Calculated properties

Task: estimate the DFT-r2SCAN result for cesium cadmium cobalt hydride (CsCdCoH6) (space group #149) (9 GPa).
Answer: electron effective mass m* 0.99 m₀

Q: What does BLYP+D3 give for K3Rb3H4F2 (space group C2)?
A: The electron effective mass m* is 0.63 m₀.

Q: What does DFT-r2SCAN give for rubidium chromium hydride (Rb3CrH6) (space group #225)?
A: The electron effective mass m* is 0.62 m₀.

Q: What does DFT-r2SCAN give for the V-Co-Bi compound V4Co5Bi5 (space group #82) (using the V4Co5Sb5 cell parameters)?
A: The electron effective mass m* is 1.28 m₀.

Q: What does DFT-PBEsol give for Ga4B2N4AsP (space group #8) (remark: doubtful)?
A: The electron effective mass m* is 0.21 m₀.

Task: estimate the DFT-PBEsol result for cesium rhodium fluoride (Cs3RhF6) (space group #12) (under uniaxial strain of -2% in the [010] direction) (remark: doubtful).
Answer: electron effective mass m* 2.25 m₀

Q: What does DFT-PBEsol give for SbGaO3 (space group R3m)?
A: The electron effective mass m* is 0.34 m₀.

Task: estimate the DFT-PBEsol result for tantalum pentoxide (space group #55) (under uniaxial strain of +2% in the [100] direction).
Answer: electron effective mass m* 0.69 m₀

Task: estimate the rev-vdW-DF2 result for Cd3Bi2S2Cl8 (space group C2/m).
Answer: electron effective mass m* 0.76 m₀

Task: estimate the DFT-PBEsol result for MgGeTeO6 (space group P312).
Answer: electron effective mass m* 0.35 m₀

Q: What does TM give for PbCd3S4 (space group Pm) (remark: doubtful: it relaxed to a cell whose proportions differ from the given one's by over 8%)?
A: The electron effective mass m* is 0.36 m₀.

Task: estimate the AM05 result for RbIF6 (space group #166) (remark: doubtful).
Answer: electron effective mass m* 5.09 m₀

Task: estimate the rev-vdW-DF2 result for demicheleite-(Br) (bismuth sulfobromide) (space group #62).
Answer: electron effective mass m* 0.37 m₀

Q: What does rSCAN give for cesium silver platinum fluoride (CsAgPtF6) (space group #149)?
A: The electron effective mass m* is 3.69 m₀.

Task: estimate the r2SCAN+D3(BJ) result for C8H4N2 (space group #14).
Answer: electron effective mass m* 2.33 m₀

Q: What does rev-vdW-DF2 give for titanium tin platinum sulfide (TiSnPtS6) (space group #146) ((0001) biaxial strain, ε = -1%)?
A: The electron effective mass m* is 1.16 m₀.